formula; symmetry; case; functional; remark; total (electronic + ionic) dielectric constant; observed
monoclinic KNa2H3F6; C2/m, monoclinic; -; r2SCAN; -; 6; -
monoclinic BeNa2I3Br; Cm, monoclinic; -; PBEsol; -; 7; -
Rh2O3(II)-type gallium sesquioxide; -; -; PBEsol; -; 17; Ga2O3 (β, monoclinic, C2/m): static permittivity 10
rhombohedral Cs3WO3F3; R3, rhombohedral; -; r2SCAN+D3(BJ); -; 8; -
hexagonal CsBaCO3F; P-6m2, hexagonal; -; PBEsol; -; 9; -
orthorhombic BaMg2SeS2; Immm, orthorhombic; -; PBEsol; -; 15; -
monoclinic ZrTi2O6; Cm, monoclinic; external pressure of 7.5 GPa; r2SCAN; -; 30; -
monoclinic Cd3ZnS3Se; Pm, monoclinic; -; PBEsol; doubtful; 10; -
tetragonal cadmium monosulfide; P4_2/mnm, tetragonal; -1.2% strain applied along the [110] axis; r2SCAN; -; 9; unstrained CdS (wurtzite, P63mc): static permittivity 8.7 (298 K, clamped)
GePbSi3C4Sn; P1; -; PBEsol; doubtful; 17; -
tetragonal Li2TlAlSe4; I-4, tetragonal; -; r2SCAN; -; 10; -
monoclinic Mg2CdZnTe4; Cm, monoclinic; -1.5% strain applied along the [010] axis; r2SCAN; -; 9; -
orthorhombic NaCu2PSe2S2; Fmm2, orthorhombic; -; PBEsol; -; 11; -
rhombohedral YLuAl2O6; R-3, rhombohedral; -; PBEsol; -; 15; -
InAsO4; I-4; -; PBEsol; -; 6; -
orthorhombic Li2GeSe2Te; Imm2, orthorhombic; (001) biaxial strain, ε = +1.5%; PBEsol; doubtful; 9; -